First-principles data

With r2SCAN, we obtain for Mg on the Ti site at the (131) twin boundary in C54 TiSi2 (substituting on the most open Ti site, one solute atom per 0.73 nm², with a the shortest axis and c the longest) (remark: not checked against measurements) a ΔE_seg from a substitutional site in bulk TiSi2 (negative = attractive) of -0.50 eV.

With r2SCAN, we obtain for S_Si at the coincidence-site interface between C54 TiSi2(001) and TiN(111) terminated by N (substituting for Si 2.8 Å from the interface plane, one solute atom per 1.38 nm², matched at 7:19 surface cells, rotated by 4.2°, TiN strained by -3.1% and -3.6%, with a the shortest axis and c the longest) (remark: not checked against measurements; an idealized interface, with no sites tried inside the TiN) a ΔE_seg from a substitutional site in bulk TiSi2 (negative = attractive) of -0.65 eV.

Calculations on substitutional Co on a Ti site at the C54 TiSi2(001)/Ta-terminated WC-type TaN(0001) coincidence interface (substituting for Ti 1.8 Å from the interface plane, one solute atom per 1.38 nm², matched at 7:19 surface cells, rotated by 4.2°, TaN strained by -1.2% and -1.8%, with a the shortest axis and c the longest) with r2SCAN (remark: not checked against measurements; an idealized interface, with no sites tried inside the TaN; may depend strongly on the coverage; the host has moments that may be an artifact) yield a ΔE_seg from a substitutional site in bulk TiSi2 (negative = attractive) of -1.82 eV.